1. SiCl4 adsorbed on a free monolayer of WS2, coverage 0.72 per nm², intact: r2SCAN+rVV10 shortest non-bonded adsorbate Cl to surface S distance 3.67 Å, largest change in Si-Cl bond length on adsorption 0.002 Å